Computed values

- PdAu2Sn4 (C2/m), (110) surface plane, t_film = 3.9 Å: r²SCAN+D3(BJ)-ATM (remark: doubtful) density of states within about 0.2 eV of the Fermi level 0.503 states/eV per atom
- La6In2Sb (P-62m): LDA density of states within about 0.2 eV of the Fermi level 1.224 states/eV per atom